Computed values

formula & case & theory & remark & isotropic hyperfine interaction with the ²⁹Si nucleus [MHz] & anisotropic ²⁹Si hyperfine constant b (A∥ = a + 2b) [MHz] \\
\hline
4H-SiC & Pd_Si, 4H polytype, charge +1, spin 1/2, on the hexagonal site of Si, about C3v symmetry, nucleus: Si with 4 C at 1.87 to 1.88 Å, 5.01 Å from the atom with the most spin, mean of 3 alike & r²SCAN on HSE06 geometries & the isotropic part lacks core polarization & -13.1 & -1.36 \\